## HfZrRh (P4/nmm)
DFT-r2SCAN results
C_abs/V of a small sphere in water (400–700 nm): 13 μm²/μm³
C_abs/V of a small sphere in water (700–1350 nm): 5.1 μm²/μm³

## full-Heusler Rh₂HfIn
DFT-r2SCAN results
C_abs/V of a small sphere in water (400–700 nm): 12 μm²/μm³
C_abs/V of a small sphere in water (700–1350 nm): 6.1 μm²/μm³

## WRh₂Zn (P4/mmm)
DFT-r2SCAN results
C_abs/V of a small sphere in water (400–700 nm): 11 μm²/μm³
C_abs/V of a small sphere in water (700–1350 nm): 4.7 μm²/μm³

## Sc₄Ru₂PtIn (R3̄m)
DFT-r2SCAN results
C_abs/V of a small sphere in water (400–700 nm): 17 μm²/μm³
C_abs/V of a small sphere in water (700–1350 nm): 6.1 μm²/μm³

## Fe₂MnSn (I4mm)
DFT-r2SCAN results
C_abs/V of a small sphere in water (400–700 nm): 13 μm²/μm³
C_abs/V of a small sphere in water (700–1350 nm): 4.5 μm²/μm³

## Au₆ZnGa (P1̄)
DFT-r2SCAN results
C_abs/V of a small sphere in water (400–700 nm): 17 μm²/μm³
C_abs/V of a small sphere in water (700–1350 nm): 2.3 μm²/μm³

## La₄Ni₂Sn₅ (C2/m)
DFT-r2SCAN results
C_abs/V of a small sphere in water (400–700 nm): 14 μm²/μm³
C_abs/V of a small sphere in water (700–1350 nm): 5.0 μm²/μm³

## MgAuIn (P6̄2m)
DFT-r2SCAN results
C_abs/V of a small sphere in water (400–700 nm): 10 μm²/μm³
C_abs/V of a small sphere in water (700–1350 nm): 2.2 μm²/μm³

## Pd6Zn2B (Fm-3m)
DFT-r2SCAN results
C_abs/V of a small sphere in water (400–700 nm): 19 μm²/μm³
C_abs/V of a small sphere in water (700–1350 nm): 3.2 μm²/μm³

## SrPtSi2 (R-3m)
DFT-r2SCAN results
C_abs/V of a small sphere in water (400–700 nm): 22 μm²/μm³
C_abs/V of a small sphere in water (700–1350 nm): 9.7 μm²/μm³

## MgIr₂O₆ (P4₂/mnm)
DFT-r2SCAN results
C_abs/V of a small sphere in water (400–700 nm): 24 μm²/μm³
C_abs/V of a small sphere in water (700–1350 nm): 12 μm²/μm³

## La₅Pd₅Au₂ (C2/m)
DFT-r2SCAN results
C_abs/V of a small sphere in water (400–700 nm): 19 μm²/μm³
C_abs/V of a small sphere in water (700–1350 nm): 7.3 μm²/μm³

## GeSiTe3 (P-31m)
r²SCAN+rVV10 results
C_abs/V of a small sphere in water (400–700 nm): 6.7 μm²/μm³
C_abs/V of a small sphere in water (700–1350 nm): 5.1 μm²/μm³

## Y3Ag2Au (P4/mmm)
DFT-r2SCAN results
C_abs/V of a small sphere in water (400–700 nm): 34 μm²/μm³
C_abs/V of a small sphere in water (700–1350 nm): 6.9 μm²/μm³

## Er₅Au₂Sb (I4/mcm)
DFT-r2SCAN results
C_abs/V of a small sphere in water (400–700 nm): 24 μm²/μm³
C_abs/V of a small sphere in water (700–1350 nm): 6.0 μm²/μm³

## Mg₆RhGa₁₂ (R3̄)
DFT-r2SCAN results
C_abs/V of a small sphere in water (400–700 nm): 8.2 μm²/μm³
C_abs/V of a small sphere in water (700–1350 nm): 2.1 μm²/μm³

## LiLa₂Ni₄Si₃ (P4̄m2)
DFT-r2SCAN results
C_abs/V of a small sphere in water (400–700 nm): 20 μm²/μm³
C_abs/V of a small sphere in water (700–1350 nm): 7.0 μm²/μm³

## lanthanum digermanide (Cmmm)
DFT-r2SCAN results
C_abs/V of a small sphere in water (400–700 nm): 15 μm²/μm³
C_abs/V of a small sphere in water (700–1350 nm): 6.0 μm²/μm³

## SrPd₈P₂ (C2/m)
DFT-r2SCAN results
C_abs/V of a small sphere in water (400–700 nm): 19 μm²/μm³
C_abs/V of a small sphere in water (700–1350 nm): 5.3 μm²/μm³

## CaY₂Sn₂ (P4/mbm)
DFT-r2SCAN results
C_abs/V of a small sphere in water (400–700 nm): 16 μm²/μm³
C_abs/V of a small sphere in water (700–1350 nm): 4.9 μm²/μm³

## Y6As5Se (C2/m)
DFT-r2SCAN results
C_abs/V of a small sphere in water (400–700 nm): 10 μm²/μm³
C_abs/V of a small sphere in water (700–1350 nm): 4.3 μm²/μm³

## LaRuIrP₂ (I4̄m2)
DFT-r2SCAN results
C_abs/V of a small sphere in water (400–700 nm): 15 μm²/μm³
C_abs/V of a small sphere in water (700–1350 nm): 7.4 μm²/μm³

## Ba₂In₂Sn₃ (C2/m)
DFT-r2SCAN results
C_abs/V of a small sphere in water (400–700 nm): 14 μm²/μm³
C_abs/V of a small sphere in water (700–1350 nm): 3.9 μm²/μm³

## Fe3Pd4Cu (I4/mmm)
DFT-r2SCAN results
C_abs/V of a small sphere in water (400–700 nm): 14 μm²/μm³
C_abs/V of a small sphere in water (700–1350 nm): 4.7 μm²/μm³

## ScTaN₂ (R3m)
DFT-r2SCAN results
C_abs/V of a small sphere in water (400–700 nm): 12 μm²/μm³
C_abs/V of a small sphere in water (700–1350 nm): 0.63 μm²/μm³

## BaInSn (P6̄m2)
DFT-r2SCAN results
C_abs/V of a small sphere in water (400–700 nm): 15 μm²/μm³
C_abs/V of a small sphere in water (700–1350 nm): 8.4 μm²/μm³

## LaAl3Ge3 (R-3)
DFT-r2SCAN results
C_abs/V of a small sphere in water (400–700 nm): 7.8 μm²/μm³
C_abs/V of a small sphere in water (700–1350 nm): 2.3 μm²/μm³

## TaRu₂Rh (P4/mmm)
DFT-r2SCAN results
C_abs/V of a small sphere in water (400–700 nm): 8.0 μm²/μm³
C_abs/V of a small sphere in water (700–1350 nm): 4.2 μm²/μm³

## Ti₂PdPt₃ (Cmmm)
DFT-r2SCAN results
C_abs/V of a small sphere in water (400–700 nm): 9.1 μm²/μm³
C_abs/V of a small sphere in water (700–1350 nm): 3.4 μm²/μm³

## Li₃Si₉B₃₆C (R3m)
DFT-r2SCAN results
C_abs/V of a small sphere in water (400–700 nm): 3.2 μm²/μm³
C_abs/V of a small sphere in water (700–1350 nm): 14 μm²/μm³

## RhPdGe (Pnma)
DFT-r2SCAN results
C_abs/V of a small sphere in water (400–700 nm): 16 μm²/μm³
C_abs/V of a small sphere in water (700–1350 nm): 5.5 μm²/μm³

## Ca₄PdGa₃ (Pmm2)
DFT-r2SCAN results
C_abs/V of a small sphere in water (400–700 nm): 30 μm²/μm³
C_abs/V of a small sphere in water (700–1350 nm): 6.7 μm²/μm³